Calculations on Mg4ZrTiO8 (space group P-1) with r2SCAN yield a volume of 12 Å^3/atom. With GFN1-xTB (tight binding), we obtain for monoclinic Zr4PSe5 (space group C2/m, monoclinic) a calculated electronic band gap of 0.0 eV.